- Mg3Co2O6 in C2/m, monoclinic: HSE06 computed least direct gap 4.01 eV
- RbGeI3 in Cc, monoclinic: r2SCAN+rVV10 formation energy -0.87 eV/atom
- (111)-oriented CrB-type ZrNi surface, treated as non-magnetic: r2SCAN surface energy 1.82 J/m2
- YScGeI in P3m1, (0001) surface: r2SCAN surface energy 0.29 J/m2
- Si: silicon with 1 Al, 1 Si and 1 H added, in charge state +2, structure 8c13a0: PBEsol energy from the start -0.25 eV
- EuGeF in R-3m: r2SCAN density 6.66 g/cm³, cohesive energy 4.63 eV/atom, states at Fermi level 0.03 per eV per atom
- MgScAlO4 in P2/m: r2SCAN+rVV10 formation energy -3.44 eV/atom
- UZrB24 in R-3m: r2SCAN magnetic moment 0.00 μB/atom